DFT-r2SCAN gives hexagonal MgB₂ a mean phonon frequency (Mg) of 282 cm-1 and a mean phonon frequency (B) of 588 cm-1.
DFT-r2SCAN predicts that KLi₂As (Pmmn) has a rms displacement at 298 K (K, a) of 0.181 Å, a rms displacement at 298 K (K, b) of 0.168 Å, a rms displacement at 298 K (K, c) of 0.152 Å, a rms displacement at 298 K (Li, a) of 0.123 Å, a rms displacement at 298 K (Li, b) of 0.145 Å and a rms displacement at 298 K (Li, c) of 0.160 Å.
DFT-r2SCAN gives Na₃Sn₂ClF₆ (R3̄c) a formation energy of -2.57 eV per atom.
DFT-r2SCAN gives Sr3Y2Ge3O12 (Ia-3d) (at 600 K) a frequency below which heat is carried in 100 nm grains (50%) of 63 cm-1 and a frequency below which heat is carried in 100 nm grains (90%) of 178 cm-1.
r2SCAN + spin-orbit coupling gives positive charge carriers (holes) in Zr(AsO₄)F (C2/m) (remark: The holes are so heavy that they may hop rather than move in bands, which the calculation assumes) a highest power factor over relaxation time (300 K) of 15 ×10¹⁰ W/(m K² s), a highest power factor over relaxation time (600 K) of 17 ×10¹⁰ W/(m K² s) and a highest power factor over relaxation time (900 K) of 18 ×10¹⁰ W/(m K² s).
DFT-r2SCAN gives Tl₆TeO₁₂ (R3̄) (calculated at 600 K) a median free path (heat carriers) of 22 nm, a median speed (heat carriers) of 2.0 km/s and a median lifetime (heat carriers) of 7.2 ps.
r2SCAN + spin-orbit coupling gives positive charge carriers (holes) in α-Ga₄GeO₈ (remark: The holes are so heavy that they may hop rather than move in bands, which the calculation assumes) a Seebeck coefficient at 600 K (doping 1e+18 per cm³) of 774 μV/K, a Seebeck coefficient at 600 K (doping 1e+19 per cm³) of 575 μV/K, a Seebeck coefficient at 600 K (doping 1e+20 per cm³) of 377 μV/K and a Seebeck coefficient at 600 K (doping 1e+21 per cm³) of 180 μV/K.
DFT-r2SCAN gives antiperovskite Ti₃InC (Pm3̄m) a rms displacement along one axis at 0 K (Ti) of 0.042 Å, a rms displacement along one axis at 0 K (In) of 0.035 Å and a rms displacement along one axis at 0 K (C) of 0.053 Å.
HSE06 + spin-orbit coupling predicts that electrons in Ta4Ir5Sb5 (I-4) has a Seebeck coefficient at 900 K (doping 1e+18 per cm³) of -656 μV/K, a Seebeck coefficient at 900 K (doping 1e+19 per cm³) of -459 μV/K, a Seebeck coefficient at 900 K (doping 1e+20 per cm³) of -264 μV/K and a Seebeck coefficient at 900 K (doping 1e+21 per cm³) of -89 μV/K.
DFT-r2SCAN gives Tl₃PO₄ (P6₃) an elastic constant (C11) of 21.0 GPa, an elastic constant (C12) of 3.9 GPa, an elastic constant (C13) of 12.4 GPa, an elastic constant (C33) of 38.9 GPa and an elastic constant (C44) of 16.4 GPa.
r2SCAN + spin-orbit coupling predicts that n-type carriers in NbO(PO₄) (Pna2₁) has a highest power factor over relaxation time (300 K) of 28 ×10¹⁰ W/(m K² s), a highest power factor over relaxation time (600 K) of 39 ×10¹⁰ W/(m K² s) and a highest power factor over relaxation time (900 K) of 44 ×10¹⁰ W/(m K² s).
DFT-r2SCAN predicts that half-Heusler HoPtSb has a highest polar longitudinal frequency of 153 cm-1.
HSE06 + spin-orbit coupling gives n-type carriers in Ag₄HgGe₂S₇ (Cc) a Seebeck coefficient at 600 K (doping 1e+18 per cm³) of -377 μV/K, a Seebeck coefficient at 600 K (doping 1e+19 per cm³) of -190 μV/K and a Seebeck coefficient at 600 K (doping 1e+20 per cm³) of -62 μV/K.
PBEsol + spin-orbit coupling gives SrAu₃In₃ (Pmmn) an electron phonon coupling lambda of 0.41, a three lowest branches share of lambda of 19 %, a superconducting temperature of 0.16 K, a superconducting temperature anisotropic of 0.17 K, a superconducting temperature by McMillan's formula of 0.20 K and a superconducting temperature by Allen and Dynes formula of 0.20 K.
DFT-r2SCAN predicts that WRu3 (P-6m2) (at 600 K) has a frequency below which heat is carried (50%) of 125 cm-1 and a frequency below which heat is carried (90%) of 184 cm-1.
r2SCAN+rVV10 predicts that PbBi₄Te₇ (P3̄m1) has a volume of 34.8 Å³ per atom.